1. ferroelectric orthorhombic zirconia, +0.5% biaxial strain in the (001) plane: rigid-ion Morse (force field) (remark: without LO-TO splitting) highest phonon wavenumber at q = 0 (without LO–TO splitting) 881 1/cm; vs experiment: unstrained ZrO2 (monoclinic, P21/c): highest zone-centre phonon = 757 cm⁻¹ (highest Raman-active mode, Raman spectroscopy)
2. RuNiAl2 [#123]: RPBE formation energy from the elements -0.68 eV/atom
3. SnO2 (tin dioxide) [#154]: r²SCANh calculated band gap 3.17 eV; vs experiment: SnO2 (P42/mnm): band gap = 3.5 eV (n-type electrode)
4. Sb6STe8, free-standing 2D crystal, +2.4% biaxial strain in its plane: HSE03 electron affinity (EA) 4.61 eV
5. NaLaTi2O6 (sodium lanthanum titanate) [#44]: PBE+U (remark: doubtful: it includes the strain energy of another functional's geometry) total energy with respect to the P4/mmm structure 12.03 meV atom⁻¹
6. AsSbSeTe2, free-standing 2D crystal: HSEsol (remark: doubtful) E_vac − E_VBM 5.87 eV
7. NaCl-type silver iodide, -0.8% biaxial strain in the (001) plane: GFN1-xTB (tight binding) E_strain 1.270 meV atom⁻¹, average in-plane stress (σxx + σyy)/2 (tensile > 0) -0.917 GPa
8. WMo3N4 [#186], at 7.5 GPa: r²SCAN a 5.681 angstrom, lattice parameter c 5.642 angstrom, density 11.11 g/cm3, average nearest-neighbor distance 2.131 angstrom, minimum first-shell distance around Mo 2.156 angstrom, distance from Mo to its farthest first-shell neighbor 2.196 angstrom
9. Sr2ZrTiO6 [#87]: r²SCANh calculated Eg^dir 4.008 eV
10. NaBiSn2O6 [#99]: MACE-MPA-0 (machine-learned potential) formation energy from the elements -1.61 eV/atom
11. ScTaNO [#187], on the lattice of ScTaCO: PBEsol average nearest-neighbor distance 2.231 angstrom, mean distance d_avg of the 6 nearest atoms from the N site 2.220 angstrom
12. ZrPtS2Se2 [P2/m]: GFN1-xTB (tight binding) (remark: doubtful: it relaxed to a cell whose proportions differ from the given one's by over 8%) lowest zone-centre optic mode frequency (negative when imaginary) -65.83 1/cm